- tetragonal Zn₅Ga₂ (space group I4/mmm): r2SCAN meta-GGA plasma energy ħω_p 10.00 eV, RMS Fermi velocity 14.4 ×10⁵ m/s, ρλ 7.41 ×10⁻¹⁶ Ω m², minimum plasma frequency 8.99 eV, ħω_p (max) 10.47 eV, ρ × λ (best axis) 6.92 ×10⁻¹⁶ Ω m²
- monoclinic Nb₂MoSe₆ (space group C2/m): r2SCAN+rVV10 plasma energy ħω_p 1.69 eV, RMS Fermi velocity 2.89 ×10⁵ m/s, ρλ 54.7 ×10⁻¹⁶ Ω m², minimum plasma frequency 0.98 eV, ħω_p (max) 2.46 eV, ρ × λ (best axis) 28.9 ×10⁻¹⁶ Ω m²